DFT results

| Crystal | Space group | Functional | Average nearest-neighbor distance around Br (CN = 6) [Å] |
|---|---|---|---|
| monoclinic Br₅In₃Na₂ | C2/m, no. 12 | r2SCAN | 3.193 |